Simulation summary

compound & case & method & remark & result \\
\hline
IrH(CO)$_2$⁺ → IrH(CO)⁺ + CO (gas phase) & - & ωB97M-V//ωB97X-D3(BJ) & not checked against measurements & dissociation energy at 0 K 2.17 eV \\
interstitial O atom in the vicinity of the SiO$_2$/Si$_3$N$_4$ interface & 5.5 Å into the amorphous SiO2 from interface 1, bonded to 2 Si at charge 0, bonded to 2 Si at charge -2 & HSE06 & one site in one model; this method missed its lab check & isotropic O-17 hyperfine coupling of the atom with the most spin (charge state -1) -45.9 MHz \\
gaseous Mo(NtBu)2H & name: bis(tert-butylimido)hydridomolybdenum & r2SCAN-D4//ωB97X-D3(BJ) & not checked against measurements & vertical ionization energy 6.89 eV; adiabatic ionization energy 6.48 eV \\
shorted KNbO$_3$-based FeCAP (P4mm phase, (001) orientation) with Au(001) electrodes & 17 cation planes thick, ending in KO, fcc Au strained to fit the film, abrupt single-domain model & RPBE on r2SCAN+rVV10 geometries & the same calculation in r2SCAN+rVV10 missed its lab check; a band edge is near the Fermi level in r2SCAN+rVV10, so carriers may spill into the film; includes any change in the interface's bonding & change in the electron barrier on polarization switching (pointing away from the electrode minus toward it) 0.35 eV \\